DFT results

α-Ga2O3 (space group No. 167), As substituting for O (As_O), q = -1; PBEsol; minimum principal value of the onsite force-constant tensor Φii of the arsenic atom: 12.5 eV/Å²; on-site force constant of As along the intermediate principal axis: 25.1 eV/Å²; As self-force constant along the stiffest principal axis: 31.8 eV/Å²